{"formula": "tetragonal ordered In0.4Ga0.6N", "sg": "I-4m2", "xc": "GGA-PBEsol", "volume [Å^3/atom]": 12.9}
{"formula": "Cd3Zn2Se2Te3", "sg": "Imm2", "case": "+1% biaxial strain in the (010) plane", "xc": "GGA-PBEsol", "lowest zone-centre optic mode frequency (negative when imaginary) [cm-1]": 28.77}
{"formula": "hexagonal tungsten zirconium germanide (WZrGe2)", "sg": "P-6m2", "case": "on the lattice of WTiGe2", "xc": "GGA-PBEsol", "ρλ figure of merit for c-axis transport [10⁻¹⁶ Ω m²]": 27.91}
{"formula": "KTlPb2Br6", "sg": "R3", "xc": "rev-vdW-DF2", "heat of formation [eV/atom]": -1.30}
{"formula": "hexagonal rubidium gold iodide (RbAuI2)", "sg": "P6_3/mmc", "xc": "r²SCAN", "mean high-frequency relative permittivity": 2.507, "static refractive index n(0) averaged over directions": 1.583, "birefringence (ne − no)": 0.321}
{"formula": "Au2Cu3", "sg": "I4/mmm", "case": "at 3 GPa", "xc": "r²SCAN", "lowest zone-centre optic mode frequency (negative when imaginary) [cm-1]": 82.45}
{"formula": "tetragonal ordered In0.25Ga0.5Al0.25P", "sg": "P-42m", "case": "-0.5% biaxial strain in the (001) plane", "xc": "r²SCAN", "volume [Å^3/atom]": 21.5}
{"formula": "tetragonal lithium copper gallium selenide (LiCuGa2Se4)", "sg": "I-4", "xc": "r²SCAN", "lowest zone-centre optic mode frequency (negative when imaginary) [cm-1]": 68.70, "mean high-frequency relative permittivity": 7.112, "static refractive index n(0) averaged over directions": 2.667}
{"formula": "tetragonal Bi2VSbO8", "sg": "I-4", "xc": "r2SCAN+D3(BJ)", "calculated band gap [eV]": 2.62}
{"formula": "lithium niobate-type ZnGeO3", "case": "+1.8% shear strain between [1-100] and [11-20]", "xc": "r²SCAN", "εs": 18.0}
{"formula": "NiAs-type IrSn", "sg": "P63/mmc", "case": "at 1.5 GPa", "xc": "GGA-PBEsol", "mean density of states in a window of roughly ±0.2 eV centred on EF [states/eV per atom]": 0.384, "average electron speed at the Fermi level [10⁵ m/s]": 7.918}
{"formula": "rhombohedral lead lanthanum tin oxide (PbLa2SnO6)", "sg": "R3", "xc": "HSE", "calculated smallest direct gap [eV]": 3.969}
{"formula": "orthorhombic ordered Ga0.8Al0.2P0.8As0.2", "sg": "Imm2", "case": "+1.6% biaxial strain in the (010) plane, other dimensions held", "xc": "GGA-PBEsol", "remark": "doubtful", "mean high-frequency relative permittivity": 10.90, "static refractive index n(0) averaged over directions": 3.301}
{"formula": "orthorhombic Fe2NiPd intermetallic", "sg": "Cmmm", "xc": "HSE", "magnetic moment [μB/atom]": 1.86}
{"formula": "tetragonal YSi2", "case": "+1.5% biaxial strain in the (001) plane", "xc": "HSE", "calculated band gap [eV]": 0.00, "measured": "unstrained YSi2 (phase not stated): band gap 0 eV (metallic, no gap)"}
{"formula": "tetragonal MnCo2Ga3 intermetallic", "sg": "P4/mmm", "xc": "HSEsol", "remark": "doubtful: the cell isn't fully relaxed", "magnetic moment [μB/atom]": 0.89}